Formula  Space group  Functional  Hole density of states mass [m_e]  Effective density of valence states at 300 K [per cm³]  Distance to the next valence band [eV]
Sb2Se3  C2/m  r2SCAN+rVV10  0.83  1.9e+19  0.20
LiVO₂Cl₂  No. 4  r2SCAN meta-GGA  6.3  4e+20  0.00